compound; theory; minimum bond length from adsorbed-species nitrogen to surface titanium [Å]; C–N bond length in the adsorbate [Å]; d_N–N of the adsorbed species [Å]
CH3N(CH3)NH adsorbate on the N/Ti-terminated TiN(100) facet; rev-vdW-DF2; 2.02; 1.47; 1.44